Calculated properties

## β-Si3N4 (P63/m), B on Si's site next to interstitial H, charge -1, spin 1/2, about C1 symmetry, nucleus: N with 1 B at 1.62 Å and 2 Si at 1.73 Å, 2.35 Å from the atom with the most spin
HSE06 hybrid DFT results
remark: this charge is never the stable one
PAW-sphere p spin population of the atom: 0.048 electrons

## gas-phase dissociation MoMeCl4⁻ → MoMeCl3⁻ + Cl
ωB97M-V//ωB97X-D3(BJ) results
remark: not checked against measurements
dissociation energy (T = 0 K): 3.44 eV

## dehydrated a-SiO2 surface carrying free OH groups (1.4 per nm²) alongside strained, exposed Si atoms, C atom (in C2H5O; bonded to 2 H, O and C) of reacted Si(OEt)4 (split into C6H15O3Si (on O) and C2H5O (on Si)), coverage 0.69 per nm²
r2SCAN ΔSCF on r2SCAN+rVV10 geometries results
remark: its lab check passed, but had no case like this; one small patch, and a learned potential made the glass; the surface is metastable, as it has a lower form; other products may be lower
binding energy E_b of the carbon 1s level with respect to the vacuum level of the surface without adsorbates (calibrated to one measured line): 292.23 eV

## cubic TaC (tantalum monocarbide) (Fm-3m), W randomly substituted for Ta, 12.0 per 100 lattice sites, or 24% of the Ta sites
GGA-PBEsol results
RMS atomic displacement from lattice sites: 0.05 angstrom
largest principal strain against the perfect crystal at equal volume (in any cell, uncertain by up to 2 points): 0.2 %

## the reaction Ir(CH2CHCH2)(CO)3* + H* → Ir(CO)3* + CH3CHCH2* on Ir(111)
harmonic transition-state theory on rev-vdW-DF2 results
remark: this method missed its lab check on barriers; a bond is so stretched that an adsorbate may be little more than its pieces; a ligand is bound by another atom than usual; the saddle is only one stage's, and another may be higher; a lower path, on which other bonds change too, may exist; the barrier may be far too high, as the path may not begin at the reactant's lowest pose; DFT didn't follow the whole path
log10 of the forward rate constant in site⁻¹ s⁻¹ at 200 °C and unit coverages: -5.1
log10 of the forward rate constant in site⁻¹ s⁻¹ at 300 °C and unit coverages: -1.6
log10 of the forward rate constant in site⁻¹ s⁻¹ at 400 °C and unit coverages: 0.9

## the gas-phase reaction Ti(MeCp)(NEt2)3 → Ti(MeCp)(NEt2)2 + NEt2
a collision-limit estimate on ωB97M(2)//PBE0-D3(BJ) results
remark: not checked against measurements
upper-bound log10 k(p→∞) at 200 °C, with k in s⁻¹: -9.1
upper-bound log10 k(p→∞) at 300 °C, with k in s⁻¹: -3.8
upper-bound log10 k(p→∞) at 400 °C, with k in s⁻¹: -0.1

## F interstitial in amorphous In-Ga-Zn-O (In:Ga:Zn = 4:2:3), at a site where it rests at charge -1 as a fluoride ion, with F bonded to Zn at 2.04 Å, In at 2.13 Å, Fermi level at the conduction band minimum, against ½F2
HSE06 (relaxed in HSE06) results
remark: a learned potential made the glass; not checked against measurements; one site in one model
formation energy at charge -1: -2.96 eV

## layered hexagonal (held flat) Al0.67Sc0.33N with B on 8.33% of the cation sites, clamped to the wurtzite phase's (0001) plane at +1% biaxial strain, one quasi-random Al28Sc16B4N48 cell
r2SCAN+rVV10 results
remark: not checked against measurements
unit-cell parameter a: 3.278 angstrom
unit-cell dimension along the c axis: 4.548 angstrom

## bare copper(111), tetrakis(dimethylamido)hafnium adsorbed on a full inhibitor layer of butyl(dimethylamino)dimethylsilane (bound by SiMe2(nBu)(NMe2) → SiC8H20N* + ½ H2; 1.3 per nm²), 1.48 nm² cell
r2SCAN+rVV10 results
minimum molecule–inhibitor H–H distance: 2.15 angstrom
Δz of the precursor's Hf from the undisturbed layer's top heavy atom, positive above it: 1.7 angstrom
Bader net charge of the adsorbate: -0.01 e

## reaction Nb(CH3)3Cl2(g) + 3 SiH3N(CH3)2(g) → NbSi2(s) + 3 CH3NCH2(g) + SiCl2(g) + 9/2 H2(g) + 3 CH4(g)
ωB97M(2) with measured sublimation enthalpies and rev-vdW-DF2's formation energy of the solid results
remark: the same calculation in ωB97M-V missed its lab check
Δ_rH(298 K): 0.42 eV

## bare amorphous InGaZnO4, surface Zn atom (bonded to 3 O, and to C of the adsorbate; 1.5 Å below the adsorbate-free surface's top heavy atom) beside intact adsorbed MgCp2, coverage 0.86 per nm²
r2SCAN ΔSCF on r2SCAN+rVV10 geometries results
remark: its lab check passed, but had no case like this; one small patch, and a learned potential made the glass; partly dissociated, with a bond stretched by over 18%; at best metastable, as a reacted form is lower
ΔBE(Zn 2p3/2) vs. the substrate peak: 0.22 eV
initial-state contribution to the Zn 2p3/2 core-level shift relative to the substrate peak: 0.41 eV
final-state term of ΔE_B(Zn 2p3/2) relative to the substrate peak: -0.19 eV

## gaseous Bi(OiPr)3
PBE0-D3(BJ) results
dipole moment μ: 0.36 D
HOMO level: -7.25 eV
calculated HOMO-LUMO energy gap: 6.57 eV
zero-point correction: 769.6 kJ/mol
entropy at 298 K and standard pressure: 578 J/(mol K)
wavenumber of the strongest IR-active mode in the harmonic approximation: 3130 1/cm

## an isolated pair of neutral Kr and Sn atoms, lowest electronic state found, head-on collision, by centre-of-mass energy
scalar-relativistic Hartree-Fock results
remark: not checked against measurements
closest-approach distance at 1000 eV: 0.682 angstrom
closest-approach distance at 3000 eV: 0.4789 angstrom

## gas-phase reaction SiCl(CH3)3 + Si(OH)(NH2)3 → Si(CH3)3(OSi(NH2)3) + HCl, second reactant: a molecular model of a silanol on nitride; surface modeled: silicon nitride
PBE0-D3(BJ)//ωB97X-D3(BJ) results
remark: not checked against measurements
ΔH‡(298 K) relative to separated reactants on the singlet surface: 89.2 kJ/mol

## rock salt AlN with Zn on 8.33% of the cation sites and Si on 8.33% of the cation sites, stress-free, one quasi-random Al40Zn4Si4N48 cell
HSE06 on r2SCAN+rVV10 geometries results
remark: this method missed its lab check
calculated VBM–CBM gap (counting any defect levels): 4.9 eV

## [Bi(C2H5O7P2)(OH)(H2O)4]− in water, distorted pentagonal bipyramidal, singlet, ligand bound by 2 phosphoryl O, protonated at alcohol O and phosphoryl O; ligand, in any protonation state: 1-hydroxyethane-1,1-diphosphonate
ωB97M-V/SMD//B3LYP-D4 with no outer waters results
HOMO energy: -9.489 eV
E(LUMO) (may correspond to a diffuse state): 0.728 eV
Gibbs energy of solvation in a continuum solvent: -451.0 kJ/mol
μ (center-of-mass origin): 22.41 D

## Sn substituting for one Co atom at a depth of 4.1 Å in Al/Co-terminated CoAl(110)
BEEF-vdW on rescaled rev-vdW-DF2 geometries results
remark: the same calculation in rev-vdW-DF2 missed its lab check on pure metals
substitution energy (Sn taken from solid α-Sn, Co returned to ferromagnetic solid Co): 4.04 eV

## clean Si(001)-(2×1) surface, reaction GeH3C4H9(g) → GeH2C4H9* + H* (dissociative adsorption) at the two atoms of one dimer (bare Si and bare Si), 2.36 nm² cell
transition-state theory on rev-vdW-DF2//r2SCAN+rVV10 results
remark: r2SCAN+rVV10 missed its lab check on barriers
log10 k (s⁻¹) for barrier crossing from the adsorbed state, 400 °C: 9.9
log10 k (s⁻¹) for barrier crossing from the adsorbed state, 600 °C: 10.4
log10 k (s⁻¹) for barrier crossing from the adsorbed state, 800 °C: 10.7
log10 k (s⁻¹) for barrier crossing from the adsorbed state, 1000 °C: 11.0

## reaction CHCHCHCHC* → CHCHCHC* + CH* on Ru/Si-terminated CsCl-type RuSi(110)
harmonic transition-state theory on r2SCAN+rVV10//rev-vdW-DF2 results
remark: the same calculation in rev-vdW-DF2 missed its lab check on barriers; the surface itself rearranges
200 °C forward rate constant, log10(k/s⁻¹): 0.2
300 °C forward rate constant, log10(k/s⁻¹): 2.4
400 °C forward rate constant, log10(k/s⁻¹): 3.9

## charge-compensated Dy-doped tetragonal HfO2 (P42/nmc) with Dy on 18.8% of cation sites and vacancies on 4.69% of O sites, stress-free, one quasi-random Hf26Dy6O61 cell
GGA-PBEsol results
remark: the same calculation in r2SCAN+rVV10 missed its lab check; the tetragonal cell is distorted, and is tetragonal only on average; nearer to cubic than to tetragonal
one third of the trace of the static dielectric tensor at fixed strain: 30.6
smallest principal static relative permittivity, strain-clamped: 26.6
intermediate principal static dielectric constant at constant strain: 27.9
ε_max^S (static, largest principal value): 37.4

## single Ir atom on unsupported 1H-phase MoS2 monolayer with one substitutional O at an upper-face S site
r2SCAN+rVV10 results
remark: this method missed its lab check
transition-state energy for penetration relative to the free atom: -0.34 eV
transition-state energy for passing through the sheet, relative to bulk Ir: 7.25 eV
ΔE_TS for passing through the sheet (ref. adatom on pristine sheet): 2.86 eV

## decomposition of surface-bound MoOF3 to surface-bound MoOF2 and fluorine adatom on Mo(321)
r2SCAN+rVV10//rev-vdW-DF2 results
remark: the same calculation in rev-vdW-DF2 missed its lab check
intrinsic activation energy of the surface step, from the adsorbed reactant: 0.05 eV

## gas-phase reaction SnMe3(CF3) → SnMe3 + CF3
a collision-limit estimate on PBE0-D3(BJ) results
remark: not checked against measurements
upper-bound log10 k(p→∞) at 200 °C, with k in s⁻¹: -11.7
upper-bound log10 k(p→∞) at 300 °C, with k in s⁻¹: -6.3
upper-bound log10 k(p→∞) at 400 °C, with k in s⁻¹: -2.5

## pristine C54-TiSi2(001), reaction Hf(NMe2)4 → C8H23HfN4* + H* (by C-H scission; Hf(NMe2)4 = tetrakis(dimethylamido)hafnium) at a full inhibitor layer of butanethiol (bound by BuSH → C4H9S* + H*; 5.1 per nm²), less one molecule per cell,, 1.57 nm² cell, gas at 10 Pa
transition-state theory on r2SCAN+rVV10 results
remark: not checked against measurements; a product has no bond to the surface, and might desorb; an unconfirmed saddle; assumes that the H is carried off; the slab has a lower form; with estimated vibrations
log10(r_net / s⁻¹) per site at 150 °C, competing reactions neglected: -25.2
log10(r_net / s⁻¹) per site at 250 °C, competing reactions neglected: -21.8
log10(r_net / s⁻¹) per site at 350 °C, competing reactions neglected: -19.4